Simulation summary

The etch step (*O)3Si(OH) + H2O(g) → (*O)2Si(OH)2 + *OH (H2O breaking the Si-O back bond) on a-SiO2 surface, OH coverage 4.1 nm⁻² (at a site where one Si atom starts bonded to O at 1.60, O at 1.63, O at 1.64, O at 1.64 Å, 1.45 nm² cell) was studied in ωB97M-V//r²SCAN+rVV10 (remark: not checked against measurements; one patch of a glass that a learned potential made; one site of one small amorphous model; the surface is metastable, as it has a lower form), where its adsorption energy of the unreacted molecule (negative = exothermic) equals -0.58 eV, its energy of the product relative to the separated reactants equals -0.89 eV and its reaction energy relative to the separated reactants, at the most favorable site found equals -1.18 eV.